Computed values

Within GGA-PBEsol, beta-tin Si (space group I41/amd) (+2.4% uniaxial strain along [110], other dimensions held) is found to have a density of states within about 0.2 eV of the Fermi level of 0.362 states/eV per atom, a mean Fermi velocity of 12.69 10⁵ m/s, an energy relative to the unstrained cell of 5.729 meV/atom and a uniaxial stress, positive in tension of 4.902 GPa.
C15 SrPt2 was studied in r²SCAN, where its density of states within about 0.2 eV of the Fermi level equals 0.633 states/eV per atom.